Simulation summary

r²SCAN+rVV10 predicts that Cu2Rb3CsAs2 (Pm) has a stiffness matrix element C44 of 19.3 GPa, a stiffness matrix element C55 of 12.6 GPa, a stiffness matrix element C66 of 7.6 GPa, a stiffness matrix element C15 of -6.0 GPa, a stiffness matrix element C25 of 6.1 GPa and a stiffness matrix element C35 of 2.3 GPa.
r²SCAN+U predicts that Zn2CrTa2O8 (P-1) has a stiffness matrix element C24 of -15.5 GPa, a stiffness matrix element C25 of 4.9 GPa, a stiffness matrix element C26 of 10.7 GPa, a stiffness matrix element C34 of -14.3 GPa, a stiffness matrix element C35 of 13.3 GPa and a stiffness matrix element C36 of 6.5 GPa.